{"compound": "bare low-quartz SiO2(0001), reconstructed with surface siloxane bridges, plus 3.5 added HCl per nm²", "system": "recoil ejection of H from the surface, outermost H coordinated to 1 O of the surface, kicked straight out along the normal, lateral cell area 1.44 nm², 0 K", "method": "r²SCAN", "r(H–O) of the bond to the substrate prior to the kick [Å]": 0.96, "net Bader charge of the kicked hydrogen atom prior to recoil [e]": 0.68, "mean Bader charge ⟨q_O⟩ of its bonding partners before the recoil [e]": -1.47}